Computed values

* freestanding (111)-oriented HfO$_2$ thin film 5 cation layers thick, cut from the ferroelectric orthorhombic Pca2_1 phase, polar axis: c, cell: 1x2 (90 Å²), adsorbates: OH⁻ (positive face) and H⁺ (negative face), pairs per cell: 1: PBEsol on r²SCAN+rVV10 geometries (remark: not checked against measurements; sensitive to the arrangement of H) vacuum-level shift on going from the negatively to the positively polarised face -0.83 eV
* a free-standing (001) film of 6 cation layers cut from polar orthorhombic (Pca21) Hf0.5Zr0.5O2, polar axis c, Hf and Zr in alternate planes, with 1 NH3 taken up on each face per 26 Å² cell, faces named by its polarization as cut: PBEsol on r²SCAN+rVV10 geometries (remark: not checked against measurements; the film left that phase as it relaxed, and what it became depends on the search; sensitive to the arrangement of H) vacuum-level shift on going from the negatively to the positively polarised face 0.02 eV